Calculated properties

compound  symmetry  theory  remark  result
Tl₂MnSnCl₆  R3̄  DFT-PBEsol  not the ground state  second-order elastic constant C33 29.15 GPa; second-order elastic constant C44 8.64 GPa; maximum site-projected spin moment 4.367 Bohr magnetons; Poisson's ratio ν_H in the Hill approximation 0.383; longitudinal wave speed c_L in a polycrystal 2.784 km/s; polycrystalline transverse sound velocity 1.212 km/s
MoIr₃Al₂  P4/mmm  DFT-PBEsol  -  second-order elastic constant C33 375.7 GPa; second-order elastic constant C44 185.9 GPa; Poisson's ratio ν_H in the Hill approximation 0.262; longitudinal wave speed c_L in a polycrystal 5.752 km/s; polycrystalline transverse sound velocity 3.264 km/s; θ_D^el 451.1 K
CaYRh₄Sn₂  P6̄m2  DFT-PBEsol  -  second-order elastic constant C33 100.0 GPa; second-order elastic constant C44 35.49 GPa; Poisson's ratio ν_H in the Hill approximation 0.299; longitudinal wave speed c_L in a polycrystal 4.181 km/s; polycrystalline transverse sound velocity 2.238 km/s; θ_D^el 278.0 K
CaLaPd₄Ga₂  P6̄m2  DFT-PBEsol  -  second-order elastic constant C33 92.34 GPa; second-order elastic constant C44 27.70 GPa; Poisson's ratio ν_H in the Hill approximation 0.314; longitudinal wave speed c_L in a polycrystal 3.964 km/s; polycrystalline transverse sound velocity 2.065 km/s; θ_D^el 256.2 K